Calculated properties

At the PBEsol on r²SCAN+rVV10 geometries level, a shorted capacitor of polar (Pca21) Hf0.5Zr0.5O2 (001) between W(110) electrodes (8 cation planes thick, ordered alloy, bcc W strained to fit the film, abrupt single-domain model, polarization counted from cubic fluorite, with Ru in place of the metal of the electrode's first plane at its top interface, polarized away from the top interface) (remark: not checked against measurements) shows an electric field in the film perpendicular to the interfaces (positive in the polarisation direction) of 0.4 MV/cm.
According to DD-PBE0 on HSE06 geometries, the carbon-magnesium pair (C_O–Mg_Zr) in monoclinic ZrO2 (charge -1, spin 1/2, on the O site with 3 Zr at a mean 2.09 Å, about C1 symmetry, nucleus: O with 1 C at 1.40 Å, 1 Mg at 2.05 Å and 2 Zr at 2.12 to 2.53 Å, 1.4 Å from the atom with the most spin) (remark: this charge is never the stable one) has an isotropic part of the ¹⁷O hyperfine tensor of -13.6 MHz, a uniaxial hyperfine constant b of the oxygen-17 nucleus (A∥ = a + 2b) of -22.8 MHz, a nuclear quadrupole coupling constant of ¹⁷O of -6.28 MHz and a spin density integrated over the atom's Voronoi cell of 0.134 electrons.
According to r²SCAN with half a core hole, the mean spectrum of 56 random O atoms in amorphous In2O3 (defect-free, 1 eV broadening, energy scale calibrated to ZnO's measured peak) (remark: such values missed their lab check; a learned potential made the glass) has an onset energy of the oxygen K-edge NEXAFS spectrum at the 0.25 Mb level of 531.35 eV, an intensity-weighted mean energy of the O K-edge absorption (528–548 eV) of 538.35 eV, an O K-edge XANES peak energy (peak 1 of 2) of 533.5 eV and an E_peak (O K-edge XAS, 2nd of 2 peaks) of 538.1 eV.
At the r²SCAN-D4//ωB97X-D3(BJ) level, the reactant complex of the gas-phase ligand exchange Ir(hfac)(CO)2 + BH3 → IrH(CO)2 + BH2OC(CF3)(CHC(CF3)(O)) (singlet; hfac: hexafluoroacetylacetonate) (remark: not checked against measurements) shows a 298 K enthalpy referenced to the isolated reactants of -58.5 kJ mol⁻¹.
At the LDA on r²SCAN+rVV10 geometries level, a free-standing (101) film of 4 cation layers cut from polar orthorhombic (Pca21) HfO2 (polar axis c, bare) (remark: not checked against measurements; it may have no barrier to the lower form; only metastable) shows a vacuum level offset ΔE_vac (positive polar face minus negative polar face) of -1.04 eV.
At the ωB97M-V/SMD//B3LYP-D4 level, the third saddle point on the path by which the H2PO4⁻ anion cleaves the Si–N bond of the silicon nitride model compound Si(NHSiH3)(NH2)2-NHSiH3 in water (3 further explicit waters, etchant at 1 mol/L, associative path; at this point: Si-N breaks) shows a Wiberg bond index (WBI) for the Si-N bond to the departing group of 0.14, a net atomic charge of the silicon centre from intrinsic atomic orbitals of 1.78 e and an IAO charge on the leaving N of -1.00 e.
According to DFT (PBEsol), the band of the rock of CH3 bonded to Si (mixed with the bend of OH bonded to two Al; the 2nd highest in wavenumber of 3 such; 2 modes per cell) at the reacting site after the step O-H* + O-SiMe2(NMe2)* → (O)2SiMe2* + HNMe2 (earlier: SiMe2(NMe2)2 binds at O-H and loses NMe2 as HNMe2) on OH-terminated α-Al2O3(0001) with 15.3 bridging OH nm⁻² (1.4 nm² cell) (remark: not checked against measurements; the product may have lower forms; rough, from few k-points) has an infrared intensity per cell, sum of the two in-plane polarizations of 410 km/mol.
According to r2SCAN meta-GGA, the (100) surface of InAs [F-43m] (18.3 Å slab, with a stepped cut in a cell of 6.11 × 6.11 Å) (remark: the clean faces are a reconstruction, which may need heat to form; may depend on the slab's thickness; on a k-mesh that may miss the band edges) has a calculated electronic gap of the slab including its surface bands of 0.81 eV.
At the TASK level, interstitial O near the interface of amorphous Al2O3 on amorphous InGa3Zn2O8 (5.8 Å into the amorphous InGa3Zn2O8 from interface 1, bonded to 1 O at charge +2, bonded to 1 Ga + 2 In + 1 Zn at charge -2) (remark: one site in one model; the glass itself may hold the carrier; the same calculation in HSE06 missed its lab check) shows a (+2/+1) charge transition level above the a-InGa3Zn2O8 VBM of 0.30 eV.
According to transition-state theory with Eckart tunneling on ωB97M-V//ωB97X-D3(BJ), the gas-phase protolysis TiF2I2 + HF → TiF3I + HI (remark: this method missed its lab check on rates) has a decadic logarithm of the fraction of reactive collisions in the infinite-pressure limit at 100 °C of -7.4, a decadic logarithm of the fraction of reactive collisions in the infinite-pressure limit at 200 °C of -6.7, a decadic logarithm of the fraction of reactive collisions in the infinite-pressure limit at 300 °C of -6.2 and a decadic logarithm of the fraction of reactive collisions in the infinite-pressure limit at 400 °C of -5.8.
According to optB88-vdW//rev-vdW-DF2, the reaction Al(N(CH3)2)2(dmap)* → Al(N(CH3)2)2* + dmap* on Al/Cu-terminated η2-CuAl(001) (axes b < c < a) (dmap: 1-dimethylamino-2-propoxide) (remark: the same calculation in rev-vdW-DF2 missed its lab check; the barrier may be too low, as DFT didn't follow the whole path) has a forward activation barrier from the adsorbed reactant of 0.92 eV and an energy of the activated complex relative to the reactant in the gas phase of -2.52 eV.
At the detailed balance with unit sticking on optB88-vdW//rev-vdW-DF2 level, SiF3I on the Si-terminated (110) surface of Mo5Si3 (remark: the same calculation in rev-vdW-DF2 missed its lab check on binding energies) shows a log10 of the thermal desorption rate constant k_des in s⁻¹ at 200 °C of 12.4, a log10 of the thermal desorption rate constant k_des in s⁻¹ at 300 °C of 12.9 and a log10 of the thermal desorption rate constant k_des in s⁻¹ at 400 °C of 13.3.
According to optB88-vdW//rev-vdW-DF2, the reaction ZrCpCl3* → ZrCl3* + (Cp)* on Si-terminated ZrSi2(021) (axes c < a < b) (remark: the same calculation in rev-vdW-DF2 missed its lab check) has a forward activation barrier from the adsorbed reactant of 1.51 eV and an energy of the activated complex relative to the reactant in the gas phase of -0.09 eV.
At the PBEsol on r²SCAN+rVV10 geometries level, a metal-ferroelectric-metal stack of (001)-oriented P4mm PbTiO3 and Cu(001) electrodes at zero bias (17 cation planes thick, ending in TiO2, fcc Cu strained to fit the film, abrupt single-domain model) (remark: the same calculation in HSE06 missed its lab check; the electrode is strained by up to 8.7%; carriers spilled into the film in r2SCAN+rVV10, so barriers and fields reflect a pinned band edge, not the interface) shows an electron barrier Φe at the interface with negative bound polarization charge of 0.44 eV, an n-type SBH (polarization into the interface) of -0.47 eV, an EF − EV at the interface that the polarisation points away from of 1.17 eV and a φBp at the interface where P points from the film into the electrode of 2.08 eV.
At the r²SCAN+rVV10//rev-vdW-DF2 level, the reaction Ti(C6H6)2(g) + 3 SiH2Cl2(g) → TiSi(s) + 2 C6H6(g) + 2 SiHCl3(g) + 2 H2(g) (remark: this method missed its lab check, putting depositions too far uphill) shows an electronic energy of reaction of -1.69 eV, a Gibbs free energy of reaction at 200 °C and 1 bar partial pressure of each gas of -2.72 eV, a Gibbs free energy of reaction at 300 °C and 1 bar partial pressure of each gas of -2.92 eV and a Gibbs free energy of reaction at 400 °C and 1 bar partial pressure of each gas of -3.13 eV.
At the HSE06 on r²SCAN geometries level, Zn2SnO4 (P4122) with W at 3.1×10²¹ cm⁻³ on 25% of Sn sites (periodic array of neutral dopants, at the undoped r2SCAN lattice, no spin-orbit coupling) (remark: this method missed its lab check; other states lie between the host-like edges) shows a calculated bandgap shift upon doping, measured between the host-like band edges of 0.285 eV.
According to ωB97M-V/C-PCM//B3LYP-D4, the aqueous cleavage of the Si-O bond of Si(CH3)(OCH3)(CH2OC(O)(C(CH3)(=CH2)))-OCH3 by acid hydrolysis with H3O⁺ (3 further explicit waters, etchant at 1 mol/L, associative path) (remark: this method missed its lab check) has a ΔG of the product complex vs. separated reactants (25 °C) of 24.1 kJ mol⁻¹.
According to HSE06 on r²SCAN geometries, a Ga atom (bonded to 4 O; 3.43 Å from the defect) at an O vacancy with one H 3.3 Å away (charge -1; as H on metal; the missing O was bonded to 2 Ga and 1 Zn; the metals nearest to the vacant site are In at 1.5 Å, Ga at 1.8 Å, Zn at 2.1 Å, In at 3.2 Å and Ga at 3.3 Å) in amorphous oxide with a metal composition of In:Ga:Zn = 1:2:1 (remark: such values missed their lab check; a learned potential made the glass; metals trap two of the electrons, and in HSE06 such forms are almost never as stable as charge +1) has a quadrupole interaction constant C_Q of the ⁷¹Ga nucleus of -20.5 MHz.
At the r²SCAN-D4//ωB97X-D3(BJ) level, gaseous SbMe2(NHtBu) (name: (tert-butylamido)dimethylantimony) (remark: not checked against measurements) shows a vertical IP of 7.87 eV and an adiabatic ionization energy (AIE) of 7.13 eV.
According to r²SCAN-D4/SMD//B3LYP-D4, the aqueous-phase reaction of HF2⁻ and NH4⁺ with the silicon cluster model SiH2F-SiH3 that breaks the Si–Si bond (3 further explicit waters, etchant at 1 mol/L, its parts already together, associative path) (remark: this method missed its lab check) has a Gibbs free energy of association of the separated reactants into the reactant complex at 25 °C of 16.9 kJ mol⁻¹, a relative Gibbs free energy of TS1 (Si-F bond forming and 2 H transfers, 25 °C, separated reactants set to zero) of 25.4 kJ mol⁻¹, a relative Gibbs energy of intermediate 1 (adduct, 25 °C, separated reactants = 0) of 9.0 kJ mol⁻¹, a ΔG(TS2, Si–Si cleavage) vs. separated reactants at 25 °C of 71.7 kJ mol⁻¹, a relative Gibbs energy ΔG of INT2 (bond cleaved, incoming group bound to the central atom, 25 °C, separated reactants as zero) of 68.4 kJ mol⁻¹ and a free-energy change from the separated reactants to the third transition state at 25 °C (formation of the Si-O bond and transfer of 3 H) of 61.2 kJ mol⁻¹.
At the BEEF-vdW on rev-vdW-DF2 geometries level, an ordered monolayer of the carboxylic acid C7H6O2 (R-COOH → RCOO* + ½ H2, R = phenyl) on bare TiC(100) (3.57 molecules per nm², 1 per cell) (remark: not checked against measurements) shows an energy change per molecule on reaction of the gas with the uncoated surface (negative if energy is released) of -1.07 eV and a surface work function prior to functionalisation of 4.66 eV.
At the optB86b-vdW on r²SCAN geometries level, an indium-for-silicon substitution in CoSi2 [Fm-3m] (remark: not checked against measurements; may not be converged with the cell's size) shows an In impurity formation energy, referenced to bulk In and bulk Si of 2.02 eV.
At the r2SCAN meta-GGA level, an O atom (bonded to 3 In; 3.58 Å from the defect) at an O vacancy (charge +2; the missing O was bonded to 4 In; nearest metals In at 2.2 Å, In at 2.4 Å, In at 2.5 Å, In at 2.7 Å and In at 3.6 Å) in amorphous oxide with a metal composition of In:Ga:Zn = 4:1:1 (remark: such values missed their lab check; a learned potential made the glass) shows a nuclear quadrupole coupling constant C_Q of ¹⁷O of 4.00 MHz and a quadrupolar asymmetry parameter ηQ of 0.26.
At the r²SCAN-D4//ωB97X-D3(BJ) level, Rh(Me-amd)(CO) + H2S → RhH(Me-amd)(SH)(CO) (oxidative addition, gas phase) (Me-amd: N,N'-dimethylacetamidinate) (remark: the same calculation in ωB97M-V missed its lab check on transition metals' reaction enthalpies) shows a ΔHr(T = 298 K) of -152.7 kJ mol⁻¹.